Simulation summary

FrBe2BO3F2 (space group R32, #155), (0001) plane strained biaxially by +1% by PBEsol → ΔE vs. the undeformed cell 1.862 meV/atom, average in-plane stress (tensile positive) 2.108 GPa